Calculated properties

Ca/Zr co-substituted wurtzite GaN with cation-site fractions of 8.33% Ca and 8.33% Zr, zero external stress, single Ga40Ca4Zr4N48 SQS cell, lowest-lying free (unconstrained) switching path found, 48-f.u. cell by HSE06 on r2SCAN+rVV10 geometries => calculated band gap (at the transition state) 2.81 eV
germanium-doped Pca2_1 ZrO2 (6.25% of cation sites) with the dopants filling neighbouring cation planes perpendicular to the polar c axis successively, Zr30Ge2O64 cell at its equilibrium lattice parameters by HSE06 (remark: not checked against measurements) => calculated band gap (counting any defect levels) 5.52 eV
Ca-substituted Ruddlesden-Popper Sr3Ti2O7 (2 Ca on Sr sites per 2 f.u.), lowest arrangement found, stress-free, space group Cc by PBEsol (remark: not checked against measurements) => calculated band gap 2.04 eV
monoclinic (P21/c) Hf0.5Zr0.5O2 with Al on 6.25% of the cation sites and Ta on 6.25% of the cation sites, clamped to the polar phase's (001) plane at +2% biaxial strain, in its own lowest orientation, one quasi-random Hf14Zr14Al2Ta2O64 cell by HSE06 on r2SCAN+rVV10 geometries (remark: not checked against measurements) => calculated band gap (counting any defect levels) 5.20 eV